formula  space group  system  experiment  functional  remark  result
MgLi  Pm-3m  on the lattice of MgAg  -  GGA-PBE  -  DOS within ~0.2 eV of E_F 0.393 states/eV per atom; Fermi velocity averaged over the Fermi surface 9.297 10⁵ m/s
CuSnO2  -  free-standing 2D crystal, -0.75% biaxial strain in its plane  -  PW91  doubtful  DOS within ~0.2 eV of E_F 0.225 states/eV per atom
ScAg2  I4/mmm  -  -  GGA-PBE  -  DOS within ~0.2 eV of E_F 0.425 states/eV per atom
HfRhGe  P-62m  -1% biaxial strain in the (0001) plane  -  GGA-PBEsol  -  DOS within ~0.2 eV of E_F 0.609 states/eV per atom; average of the two in-plane principal stresses (tension taken as positive) -2.254 GPa
L21 FeCo2Si  -  +0.5% biaxial strain in the (001) plane  -  GGA-PBEsol  doubtful  DOS within ~0.2 eV of E_F 0.873 states/eV per atom; spin polarisation of the electronic states near the Fermi level -57.06 %
PbCaRu2O6  I-42m  -  -  GGA-PBE  -  DOS within ~0.2 eV of E_F 0.569 states/eV per atom; spin polarisation of the electronic states near the Fermi level -39.02 %; maximum atom-resolved spin moment 1.186 Bohr magnetons
HgRuP2  R3m  at 1.5 GPa  -  revPBE  -  DOS within ~0.2 eV of E_F 0.752 states/eV per atom; Fermi velocity averaged over the Fermi surface 3.912 10⁵ m/s
WC  P63/mmc  on the lattice of HfC  -  GGA-PBE  -  DOS within ~0.2 eV of E_F 0.594 states/eV per atom
CuS  P42/mmc  -3% uniaxial strain along [110]  -  GGA-PBEsol  -  DOS within ~0.2 eV of E_F 0.376 states/eV per atom; Fermi velocity averaged over the Fermi surface 6.482 10⁵ m/s; E(ε) − E(0) 0.137 meV/atom; axial stress under uniaxial loading (tensile positive) -0.086 GPa
CsSb  P63/mmc  -  -  revTPSS  -  DOS within ~0.2 eV of E_F 4.567 states/eV per atom; Fermi velocity averaged over the Fermi surface 0.869 10⁵ m/s
WTe2  -  sheet, +0.75% biaxial strain in its plane  -  GGA-PBEsol  -  DOS within ~0.2 eV of E_F 0.161 states/eV per atom; E(ε) − E(0) 1.561 meV/atom; average in-plane stress (tensile positive) 1.021 N/m
HfW2VN2  P4mm  at 4 GPa  -  LDA  -  DOS within ~0.2 eV of E_F 0.422 states/eV per atom
TaVS5  I4mm  -  -  PW91  -  DOS within ~0.2 eV of E_F 0.600 states/eV per atom
PtNiGe2  Pmc21  +1.2% uniaxial strain along [010]  -  PBE+SOC  -  DOS within ~0.2 eV of E_F 0.291 states/eV per atom
GePbCSn  P3m1  at 2 GPa  -  rev-vdW-DF2  -  DOS within ~0.2 eV of E_F 0.299 states/eV per atom
CoCuIn3  P3m1  +2% biaxial strain in the (11-20) plane  -  revPBE  -  DOS within ~0.2 eV of E_F 0.417 states/eV per atom
ZrBrCl  P4/nmm  on the lattice of TiBrCl  -  WC  -  DOS within ~0.2 eV of E_F 1.492 states/eV per atom
beta′-AgZn  Pm-3m  +2% uniaxial strain along [111]  -  r2SCAN+D3(BJ)-ATM  -  DOS within ~0.2 eV of E_F 0.234 states/eV per atom; Fermi velocity averaged over the Fermi surface 15.14 10⁵ m/s; E(ε) − E(0) 3.439 meV/atom; axial stress under uniaxial loading (tensile positive) 3.456 GPa
SrGa3  Pm-3m  -  -  GGA-PBE  doubtful  DOS within ~0.2 eV of E_F 0.552 states/eV per atom; Fermi velocity averaged over the Fermi surface 7.623 10⁵ m/s
B2 CoGa  Pm-3m  -  -  r²SCAN  -  DOS within ~0.2 eV of E_F 0.631 states/eV per atom; Fermi velocity averaged over the Fermi surface 2.635 10⁵ m/s
PdNiGeSi  Pm  -  -  WC  -  DOS within ~0.2 eV of E_F 0.257 states/eV per atom
CdZn3SeTe3  P4/mmm  -  -  PW91  -  DOS within ~0.2 eV of E_F 0.445 states/eV per atom
Zn2Ge2Se3Te3  Cm  -  -  PBE+D3(BJ)  doubtful  DOS within ~0.2 eV of E_F 0.347 states/eV per atom
PtMn  R-3m  -  PtMn (P4/mmm): ordered moment = 4.3 μB (for Mn, neutron diffraction)  GGA-PBEsol  not the ground state  DOS within ~0.2 eV of E_F 1.014 states/eV per atom; Fermi velocity averaged over the Fermi surface 3.665 10⁵ m/s; spin polarisation of the electronic states near the Fermi level 11.02 %; shear modulus (VRH average) 61.72 GPa; Young's modulus (Voigt–Reuss–Hill average) 165.9 GPa; maximum atom-resolved spin moment 3.543 Bohr magnetons
Ba2TiMnSb4  I-4m2  +1.5% shear strain between [110] and [001]  -  GGA-PBE  doubtful  DOS within ~0.2 eV of E_F 0.523 states/eV per atom; spin polarisation of the electronic states near the Fermi level -79.71 %; maximum atom-resolved spin moment 3.618 Bohr magnetons; E(ε) − E(0) 0.533 meV/atom; shear component of the stress tensor 0.372 GPa
Mn  Fm-3m  -  Mn (α, I-43m): shear modulus = 79.5 GPa; Mn (α, complex cubic, I-43m): Young's modulus = 200 GPa  GGA-PBE  -  DOS within ~0.2 eV of E_F 1.513 states/eV per atom; Fermi velocity averaged over the Fermi surface 3.961 10⁵ m/s; shear modulus (VRH average) 127.2 GPa; Young's modulus (Voigt–Reuss–Hill average) 332.1 GPa; elastic stiffness coefficient c11 391.0 GPa; elastic stiffness coefficient c12 230.0 GPa
CdSnS2  P4mm  -  -  r2SCAN+rVV10  doubtful  DOS within ~0.2 eV of E_F 0.066 states/eV per atom
ScN  Fm-3m  on the lattice of TiN  -  r²SCAN  -  DOS within ~0.2 eV of E_F 0.018 states/eV per atom
Ga  I-43d  +0.5% biaxial strain in the (111) plane  -  r²SCAN  -  DOS within ~0.2 eV of E_F 0.369 states/eV per atom; E(ε) − E(0) -0.226 meV/atom; average of the two in-plane principal stresses (tension taken as positive) 0.094 GPa
AuCu  P-6m2  -  -  LDA  -  DOS within ~0.2 eV of E_F 0.310 states/eV per atom; Fermi velocity averaged over the Fermi surface 11.01 10⁵ m/s
MoSiC2  P3m1  +2.4% biaxial strain in the (0001) plane  -  LDA  -  DOS within ~0.2 eV of E_F 0.321 states/eV per atom; Fermi velocity averaged over the Fermi surface 3.281 10⁵ m/s
PtCoNi6  R-3m  -  -  GGA-PBE  -  DOS within ~0.2 eV of E_F 1.478 states/eV per atom; spin polarisation of the electronic states near the Fermi level -61.49 %; maximum atom-resolved spin moment 1.928 Bohr magnetons